Computed values

chlorinated α-Al₂O₃(0001) surface with 5.1 nm⁻² terminal Cl and 5.1 nm⁻² bridging OH, surface Al atom (bonded to 3 O, and to N of the adsorbate; 2.1 Å below the adsorbate-free surface's top heavy atom; one of 2 alike) beside the adsorbed product of the step O-H* + Hf(NEtMe)4 → O-Hf(NEtMe)3* + HNEtMe, coverage 0.73 per nm² by r²SCAN ΔSCF on r²SCAN+rVV10 geometries (remark: its lab check passed, but had no case like this; its calibration, in a metal, may not carry over; the product may have lower forms) -> Al 2p3/2 core-level binding energy (CLBE, from the surface's pre-adsorption vacuum level, aligned to one measured peak) 80.62 eV
initially bare rutile GeO₂(110) surface at HBr coverage of 8.4 nm⁻², removal of one surface atom as H2O(g), 1.07 nm² cell by HSE06//r²SCAN+rVV10 (remark: not checked against measurements; a rebuilt layer, which a real surface needn't reach; an upper bound; sensitive to the slab's thickness) -> E_removal (easiest site found, any ligands from the surface) 0.71 eV
CHCCHCO(ads) on Rh(100) by optB88-vdW//rev-vdW-DF2 (remark: the same calculation in rev-vdW-DF2 missed its lab check on binding energies) -> adsorption Gibbs free energy ΔG_ads(T, p) at T = 200 °C and p = 10 Pa, harmonic approximation -2.86 eV, adsorption Gibbs free energy ΔG_ads(T, p) at T = 300 °C and p = 10 Pa, harmonic approximation -2.55 eV, adsorption Gibbs free energy ΔG_ads(T, p) at T = 400 °C and p = 10 Pa, harmonic approximation -2.25 eV
bare 4H-SiC(11-20), surface Si atom (bonded to 3 C, and to O of the adsorbate; 0.1 Å below the adsorbate-free surface's top heavy atom) beside intact adsorbed MeOH, coverage 0.93 per nm² by r²SCAN+rVV10 (remark: at best metastable, as a reacted form is lower) -> length of the shortest silicon–carbon bond 1.80 Å, maximum Si–C bond length 1.88 Å, d(Si–O_ads) 1.81 Å